HSE06 predicts that amorphous indium gallium oxide (In:Ga = 2:1 in atomic ratio) with interstitial oxygen (site whose relaxed q = 0 state is a peroxy group, bonds in Å: first O to Ga 2.07, In 2.31 and In 2.55, second O to In 2.14 and 2.19) (remark: a learned potential made the glass; not checked against measurements, and a related check on crystals missed; the RPA puts such levels lower in energy; one site in one model) has an Ec − ε(−2/0) of 0.79 eV.

DD-PBE0 gives N-doped amorphous In-Zn-O (one N_O, In:Zn = 1:5) (site: O, original bond lengths: O–Zn 2.08 and 2.08 Å, O–In 2.20 and 2.31 Å) (remark: a learned potential made the glass; not checked against measurements, and a related check on crystals missed; a single hole may be bound too weakly; one site in one model; includes a lasting rearrangement of the glass) an Ec − ε(0/+1) of 0.69 eV and an ε(0/+1) − Ev of 2.12 eV.

HSE06 gives an O vacancy holding one H in amorphous In-Ga-Sn-Zn oxide (In:Ga:Sn:Zn = 2:1:1:2) (mean over sites) (remark: a learned potential made the glass; not checked against measurements; the RPA puts such levels lower in energy; some of its traps are shallow in r2SCAN, and may ionise in a larger cell; at some sites another trap is over 1 eV lower) an Ec − ε(−1/+1) of -0.81 eV and an EC − ε(+1/-1) after any downhill hop in each charge state of -0.86 eV.

r2SCAN gives an O vacancy in amorphous In-Si oxide (In:Si = 14:1) (mean over sites) (remark: a learned potential made the glass; not checked against measurements; the RPA puts such levels lower in energy; leaves out sites that trap nothing, so probably too deep for the whole film; some of its traps are shallow in r2SCAN, and may ionise in a larger cell) an Ec − ε(0/+2) of -0.85 eV, an EC − ε(+2/0) after any downhill hop in each charge state of -0.88 eV and a +2/0 thermodynamic charge-state transition level below the conduction band minimum, one site for both charges of -0.54 eV.

DD-PBE0 predicts that interstitial O in amorphous In-Ga-Zn oxide (In:Ga:Zn = 2:1:3) (at a site where it rests at charge 0 as a peroxide ion, with O bonded to Zn at 1.98 Å, Zn at 2.06 Å, Zn at 2.07 Å, and O bonded to Zn at 1.92 Å, In at 2.20 Å) (remark: a learned potential made the glass; not checked against measurements, and a related check on crystals missed; one site in one model) has an Ec − ε(−2/0) of 1.14 eV and an ε(−2/0) − Ev of 1.88 eV.

HISS gives interstitial O in amorphous Ga-Zn oxide (Ga:Zn = 2:1) (at a site where it rests at charge 0 as a peroxide ion, with O bonded to Ga at 1.90 Å, and O bonded to Zn at 2.05 Å, Zn at 2.08 Å, Ga at 2.19 Å) (remark: a learned potential made the glass; not checked against measurements, and a related check on crystals missed; one site in one model; includes a lasting rearrangement of the glass) an Ec − ε(−2/0) of 1.70 eV and an ε(−2/0) − Ev of 2.42 eV.

HISS gives interstitial O in amorphous In-Ga oxide (In:Ga = 1:1) (at a site where it rests at charge 0 as a peroxide ion, with O bonded to Ga at 1.94 Å, In at 2.27 Å, and O bonded to Ga at 1.89 Å, Ga at 2.07 Å) (remark: a learned potential made the glass; not checked against measurements, and a related check on crystals missed; one site in one model) an Ec − ε(−2/0) of 1.05 eV and an ε(−2/0) − Ev of 2.56 eV.

DD-PBE0 predicts that Cl on O's site in amorphous In-Ga oxide (In:Ga = 1:2) (at an O site originally bonded to Ga at 1.88 Å, Ga at 1.94 Å, Ga at 2.03 Å, Ga at 2.07 Å) (remark: a learned potential made the glass; not checked against measurements; one site in one model; one of its charges may have a lower form; includes a lasting rearrangement of the glass) has an Ec − ε(−1/+1) of -0.28 eV.

HSE06 gives an O vacancy in amorphous In-Ga-Zn oxide (In:Ga:Zn = 1:1:2) (mean over 4 sites with 2 In + 2 Zn around the O site) (remark: a learned potential made the glass; not checked against measurements; the RPA puts such levels lower in energy; some of its traps are shallow in r2SCAN, and may ionise in a larger cell) an Ec − ε(0/+2) of 0.06 eV.

HSE06 (relaxed in HSE06) gives interstitial oxygen in amorphous indium gallium zinc oxide (In:Ga:Zn = 5:1:6) (site that relaxes to a peroxide ion in charge state 0, with one O bonded to two Zn at 1.97 and 1.99 Å and the second O to two In at 2.15 and 2.24 Å) (remark: a learned potential made the glass; not checked against measurements, and a related check on crystals missed; the RPA puts such levels lower in energy; one site in one model; includes a lasting rearrangement of the glass) an Ec − ε(−2/0) of 0.63 eV.

HSE06 predicts that Re on W's site in 2H-WS2 (P63/mmc) (remark: spin-orbit coupling matters here, and is left out; less sure for a partly filled d or f shell) has an Ec − ε(−1/0) of 0.19 eV.

HSE06 (relaxed in HSE06) predicts that amorphous gallium zinc oxide (Ga:Zn = 1:2 in atomic ratio) with interstitial oxygen (site hosting a peroxide anion at net defect charge 0, cation–O distances 1.86 Å (Ga) and 2.09 Å (Zn) for one atom, 1.91 and 2.12 Å (both Zn) for the other) (remark: a learned potential made the glass; not checked against measurements, and a related check on crystals missed; one site in one model; includes a lasting rearrangement of the glass; a lower form of another sort isn't counted) has an Ec − ε(−1/0) of 1.07 eV, an Ec − ε(−2/−1) of 1.71 eV, an ε(−1/0) − Ev of 1.73 eV and an ε(−2/−1) − Ev of 1.09 eV.